We ran DD-r2SCAN on the B_Si-C_N complex in β-Si3N4 (N site with 3 Si ligands, mean bond length 1.73 Å, net spin moment 0 μB when the charge is +2 and 1 μB when it is +1) (remark: such barriers missed their lab check, and real ones can be far lower) and found that its height of the crossing point above the initial-state minimum in the configuration coordinate diagram, hole capture at q = +1 is 0.14 eV.

When the Al_Si-F_i complex in alpha-quartz SiO2 (spin-polarized, total moment 0 μB at charge state 0 and 1 μB at charge state -1) is calculated with r2SCAN (remark: the same atoms are lower as another defect; a lower electronic state was found; such values missed their lab check), the structural relaxation energy of the q = 0 state from the atomic positions of the q = -1 state is 1.66 eV and the structural relaxation energy of the q = -1 state from the atomic positions of the q = 0 state is 4.29 eV.

When an O atom (bonded to 1 In, 1 Ga and 2 Zn; 3.36 Å from the defect) at an O vacancy (charge +2; the missing O was bonded to 2 In and 1 Ga; nearest metals Ga at 2.3 Å, In at 2.5 Å, In at 2.6 Å, Zn at 2.9 Å and In at 3.1 Å) in a-InGaZnO (In:Ga:Zn = 3:2:1) is calculated with HSE06 on r2SCAN geometries (remark: such values missed their lab check; a learned potential made the glass), the electric quadrupole coupling constant C_Q of the O-17 nucleus is -3.19 MHz.

When a bilayer of SnSSe (S-Sn-Se from the bottom) on SnSe2 in AbC BaC stacking (sites lettered from the bottom, anions in capitals, strained to a common lattice) is calculated with rev-vdW-DF2 (remark: not checked against measurements), the electrostatic potential difference (vacuum above minus vacuum below) is 147.4 mV, the ω_shear (rigid layers) is 20.1 cm-1 and the ω_LBM (rigid layers) is 27.9 cm-1.

We ran HSE06 on r2SCAN geometries on an In atom (neighbours O at 2.06, 2.07, 2.18 and 2.23 Å; H at 1.83 Å; nearest metal Zn at 3.22 Å; 1.83 Å from the defect) at an O vacancy holding one H (charge -1; as H on metal; the missing O was bonded to 3 In; nearest metals In at 1.8 Å, In at 2.0 Å, In at 3.0 Å, In at 3.5 Å and Zn at 3.5 Å) in amorphous ternary oxide containing indium and zinc in a mole ratio of 2 to 1 (remark: such values missed their lab check, which had only other elements; a learned potential made the glass; it may ionize in a larger cell; metals trap two of the electrons, and in HSE06 such forms are almost never as stable as charge +1; includes a lasting rearrangement of the glass) and found that its QCC C_Q for In-115 is -183 MHz and its ηQ is 0.34.

We ran PBEsol ΔSCF on r2SCAN+rVV10 geometries on a C atom (in C9H21O6Ti; bonded to 3 H and C; one of 6 alike) of the adsorbed product of the step O-Ti(OiPr)3* + O3 → O-Ti(OiPr)2(OCMe2-OOOH)* (earlier: Ti(OiPr)4 binds at O-H and loses OiPr as iPrOH) on OH-terminated anatase TiO2(001) (4.7 terminal OH nm⁻²) (surface concentration Γ = 0.78 nm⁻²) (remark: not checked against measurements; the real surface's full reconstruction is left out; the product may have lower forms) and found that its core-level C 1s binding-energy shift (relative to C bonded to 3 H and C in gaseous Ti(OiPr)4) is -0.20 eV.

When H3PO4-promoted hydrolytic cleavage of the Si–O bond of SiF3-OSi(NH2)3 (a cluster representing silicon oxynitride) in water (3 additional explicit water molecules, 1 M etchant, associative mechanism) is calculated with ωB97M-V/C-PCM//B3LYP-D4 (remark: this method missed its lab check; another of the molecules may react from a side branch more easily), the activation free energy at 25 °C (largest rise from the reactants or any earlier minimum, on or off the pathway) is 43.3 kJ/mol and the log10 of the pseudo-first-order Eyring rate constant per bond in s⁻¹ at 25 °C and 1 mol/L etchant is 5.2.

We ran HSE06 on N on O's site next to Si on Al's site in rhombohedral LaAlO3 in R-3c (in its lowest form at each charge) (remark: rough, as the host's stress is far from linear; it may have changed its form; not checked against measurements) and found that its change in defect formation energy at -2% biaxial strain in the (001) plane for charge state 0 is -102 meV.

We ran harmonic transition-state theory on RPBE//rev-vdW-DF2 on the reaction CH3OH* → CH3* + OH* on Ru(0001) precovered with 2.9 CH2CHCH2 per nm² (1.02 nm² cell) (remark: the program warned about an electronic state; a lower path, on which other bonds change too, may exist) and found that its base-10 logarithm of the forward reaction rate constant in s⁻¹ at 200 °C is -7.7, its base-10 logarithm of the forward reaction rate constant in s⁻¹ at 300 °C is -4.2, its base-10 logarithm of the forward reaction rate constant in s⁻¹ at 400 °C is -1.8, its log10 of the reverse rate constant in s⁻¹ at 300 °C, per site at unit coverages is -4.7 and its decadic logarithm of the reactive sticking coefficient at 300 °C in the absence of blocking by the layer is -19.6.

When an In atom (bonded to 6 O; 3.10 Å from the defect) at interstitial H (charge +1; as a hydroxyl; nearest metals In at 2.4 Å, In at 2.6 Å, Ga at 2.8 Å, In at 2.8 Å and In at 3.0 Å) in amorphous In-Ga oxide (In:Ga = 3:1) is calculated with r2SCAN (remark: not checked against measurements; a learned potential made the glass; includes a lasting rearrangement of the glass; without the cell's charged background, about 0.2 eV higher per unit of positive charge; with the core hole its sign may differ), the initial-state In 1s binding energy relative to the average for indium in the defect-free film is 0.08 eV and the initial-state In 1s core-level shift (CLS) from the same atom's binding energy in the pristine structure is 0.07 eV.

We ran HSE06 on r2SCAN geometries on an O atom (bonded to 3 Ga; 3.58 Å from the defect) at an O vacancy (charge 0; the missing O was bonded to 3 Ga; nearest metals Ga at 1.5 Å, Ga at 1.7 Å, Ga at 1.9 Å, Ga at 3.6 Å and Ga at 3.6 Å) in amorphous In-Ga oxide (In:Ga = 1:5) (remark: such values missed their lab check; a learned potential made the glass) and found that its electric quadrupole coupling constant C_Q of the O-17 nucleus is 6.37 MHz.

We ran HSE06 on an O atom (bonded to 2 In at 2.06 to 2.32 Å and 1 Hf at 2.21 Å; 2.3 Å from the defect's centre; 1.2 Å into the amorphous In2O3 from the interface) at an O vacancy with 2 N in place of 2 O beside it (charge +2; 0.6 Å into the amorphous In2O3 from the interface) in a stack of amorphous HfO2 film on amorphous In2O3 (remark: one small model of the interface; includes a wider rearrangement of the stack) and found that its q_IAO(O) in the ground state is -0.81 e.